Calculated properties

Q: What does r²SCAN give for α-MgPd₃ (space group I4/mmm)?
A: The superconducting temperature at other mu star (0.10) is 0.26 K and the superconducting temperature at other mu star (0.16) is 0.00 K.

Q: What does PBEsol + SOC give for TiIrGa (space group P-62m)?
A: The superconducting temperature at other mu star (0.10) is 0.00 K and the superconducting temperature at other mu star (0.16) is 0.00 K.